Computed values

We ran mTASK on ScRuBi2O6 [P4/mmm, no. 123] and found that its net spin moment is 0.12 μB per atom.

When TiVPd10 [C2/m] is calculated with DFT-PBEsol, the net spin moment is 0.05 μB per atom.

When VGaF3 [Pm-3m] is calculated with r2SCAN+rVV10, the net spin moment is 0.00 μB per atom.

We ran DFT-PBEsol on SnCuBaF6 [C2, no. 5] and found that its net spin moment is 0.11 μB per atom.

When Mn3CP [Cmcm] is calculated with DFT-PBEsol, the net spin moment is 1.10 μB per atom.

When AlGdH6 [R-3m, no. 166] (in the PrAlH6 lattice) is calculated with DFT-PBEsol, the net spin moment is 0.88 μB per atom.

We ran DFT-r2SCAN on AuPdMn2Sb2 [P-4m2, no. 115] and found that its net spin moment is 1.51 μB per atom.

When Pt6FeCr [P4/mmm, no. 123] is calculated with PBEsol+SOC, the net spin moment is 0.87 μB per atom.

We ran vdW-DF2 on GdHgGa [P63/mmc] (+2% uniaxial strain along [1-100]) and found that its net spin moment is 2.45 μB per atom.

When RuTiZrPb3O9 [Amm2, no. 38] is calculated with PBEsol+U, the net spin moment is 0.13 μB per atom.

When Hf2NbCr3N6 [P3m1, no. 156] is calculated with DFT-PBEsol, the net spin moment is 0.60 μB per atom.

When GaInCo2Ir2Hf2 [P-4m2, no. 115] is calculated with DFT-r2SCAN, the net spin moment is 0.25 μB per atom.